{"compound": "Si-face 3C-SiC(111) terminated with 2/3 F and 1/3 Br", "method": "LDA", "remark": "counted from the hydrogen-terminated face", "change in surface stress [N/m]": -0.598}
{"compound": "silicon (111) surface strained by −3% with iodine on two-thirds of its sites and hydrogen on the rest", "method": "LDA", "remark": "counted from the hydrogen-terminated face", "change in surface stress [N/m]": -0.661}